Compound	Space group	Case	Functional	DOS within ~0.4 eV of E_F [states/eV per atom]
Y2PdGa	P4/mmm	Ge substituting for Ga, 1 in 8	PBEsol	0.590